monoclinic Mn2Fe3Co2 intermetallic (C2/m), (110) facet, film 11.4 angstroms in thickness
functional: r2SCAN meta-GGA
net magnetic moment μ: 2.8 Bohr magnetons per atom

tetragonal strontium iridium nickel oxide Sr2IrNiO6 (100) surface (I4/m), film 10.9 angstroms in thickness
functional: HSE06 hybrid DFT
net magnetic moment μ: 0.3 Bohr magnetons per atom

tetragonal Pt4Ni4Ga intermetallic (I4/mmm)
functional: r2SCAN meta-GGA
net magnetic moment μ: 0.4 Bohr magnetons per atom

BaMgRu2O8 (I-4)
functional: TASK
net magnetic moment μ: 0.2 Bohr magnetons per atom